First-principles data

cubic GaP, antisite P on the Ga sublattice (P_Ga), charge +1, spin 1/2, about C3v symmetry, nucleus: Ga with 4 P at 2.34 to 2.39 Å, 6.14 Å from the atom with the most spin, mean of 3 alike by PBEsol on HSE06 geometries (remark: the isotropic part lacks core polarization) => isotropic hf interaction constant a of ⁶⁹Ga 42.5 MHz, Ga-69 dipolar hyperfine constant A_dip (A∥ = A_iso + 2A_dip) 2.26 MHz
In-Ga-Zn oxide (amorphous, 1:3:2 metal atomic ratio), Ga atom (bonded to 4 O; 3.75 Å from the defect) at an O vacancy holding one H (charge -1; as H on metal; the missing O was bonded to 2 Ga and 1 Zn; nearest metals Ga at 1.6 Å, Zn at 1.7 Å, Ga at 1.9 Å, Ga at 2.9 Å and Zn at 3.4 Å) by HSE06 on r²SCAN geometries (remark: such values missed their lab check; a learned potential made the glass; it may ionize in a larger cell; metals trap two of the electrons, and in HSE06 such forms are almost never as stable as charge +1) => ⁷¹Ga QCC (C_Q) 21.5 MHz